DFT results

TASK on r2SCAN geometries gives P63mc 4H-SiC with 1.56% substitution of C by Cd (7.6×10²⁰ cm⁻³) (ordered array of neutral impurities on hexagonal (h) sites, 4 nearest-neighbor Si, pure host's r2SCAN lattice, local symmetry 3m, spin-orbit coupling neglected) (remark: not checked against measurements) a computed mean energy of the lowest minority-spin Cd p level in the gap (above the valence band edge) of 1.92 eV, a computed bottom of the lowest minority-spin Cd p level in the gap (above the valence band edge) of 1.84 eV, a computed top of the lowest minority-spin Cd p level in the gap (above the valence band edge) of 1.97 eV, a filling of the lowest minority-spin Cd p level in the gap of 100 % and a share on Cd of the lowest minority-spin Cd p level in the gap of 29 %.